When orthorhombic LiSi2P3 in No. 36 (donors: 10, acceptors: 10, bias: 0.3) is calculated with Kwant, on bands from HSE06 with spin-orbit coupling (remark: for an indirect gap, without phonons), the tunnelling current at a reverse bias of 0.3 V is -1 log₁₀ of A/cm².